DFT results

crystal	system	method	remark	avg. ⁷¹Ga QCC magnitude (C_Q, all sites) [MHz]	mean absolute ⁷¹Ga quadrupolar coupling constant C_Q over the 15 sites coordinated by 4 O atoms [MHz]	mean absolute ⁷¹Ga quadrupolar coupling constant C_Q over the 6 sites coordinated by 5 O atoms [MHz]
amorphous phase of In-Ga-Zn-O with 1:3:6 cation stoichiometry	21 Ga atoms, defect-free, melt-quenched sample 5	HSE06 on r²SCAN geometries	such values missed their lab check; a learned potential made the glass	16.5	15.3	19.2